Crystal	Symmetry	Case	Method	Remark	Result
Na2LiCoH6	Fm-3m	-	r²SCAN	-	isotropic Poisson ratio (VRH) 0.168; polycrystalline longitudinal sound velocity 6.496 km/s; speed of sound (shear waves, polycrystal) 4.103 km/s; ΘD (elastic) 656.4 K
VTa2SiC4	R3m	-	SevenNet-l3i5 (machine-learned potential)	-	single-crystal elastic constant C44 119.2 GPa; isotropic Poisson ratio (VRH) 0.329; polycrystalline longitudinal sound velocity 6.698 km/s; speed of sound (shear waves, polycrystal) 3.381 km/s; ΘD (elastic) 522.0 K
MoAlO2	R-3m	at 16 GPa	mBEEF	-	V/N 10 Å^3/atom
C4F6	R-3m	-	rVV10	-	formation energy from the elements -1.1 eV atom⁻¹
SnZnSe2	P6_3mc	-	rev-vdW-DF2	-	formation energy from the elements -0.4 eV atom⁻¹
Ge6STe5	C2/m	-	HSE	-	calculated band gap Eg 0.4 eV
BaBF5	Pmn21	-	HSE03	-	calculated band gap Eg 9.5 eV
Cu2HgSiS4	I-42m	at a pressure of 6 GPa	r2SCANh	-	calculated direct gap Eg,dir 1.634 eV
C6H18AlCl3N2	Pnma	under uniaxial strain of +2% in the [100] direction	HSE06+D3	doubtful	direction-averaged hole mass mh (harmonic mean) 3.022 m_0
MgLu3Rh3Cu2	Amm2	ε_biax = +1.6% in the (001) plane	r²SCAN	-	unit-cell parameter a 3.986 angstrom; b-axis lattice constant 12.02 angstrom; c 6.819 angstrom; density 10.02 g/cm^3; avg. NN distance rNN 2.666 angstrom; shortest Rh–neighbor distance in the first coordination shell 2.579 angstrom
HfZrCu2Ga2	P-6m2	-1% uniaxial strain along [0001]	HSE	-	calculated band gap Eg 0.0 eV
Hf3PdSi3	C2/m	-	MACE-MPA-0 (machine-learned potential)	-	incompressibility 160 GPa
InGaAlSb3	Cm	uniaxially strained by +3% along [001], zero transverse strain	GGA-PBEsol	-	total energy per atom referenced to zero strain 6.210 meV per atom; uniaxial stress σ (positive in tension) 2.127 GPa
LiAgMoO4	I-4	-	GGA-PBEsol	-	Hill shear modulus 9.88 GPa; Young's modulus E in the Hill approximation 27.34 GPa; single-crystal elastic constant C11 46.01 GPa; single-crystal elastic constant C12 28.84 GPa; single-crystal elastic constant C13 40.25 GPa
BaZrPd2Sb2	P-3m1	-	MS-PBEl	-	V/N 25 Å^3/atom
Nb6CuAsP	P-6	-1.2% biaxial strain in the (0001) plane	PBEsol+DMFT	-	largest persistent d-electron local moment in the paramagnet 0.160 μB; instantaneous d-shell moment (maximum over sites) 1.746 μB; mass enhancement m*/m 1.115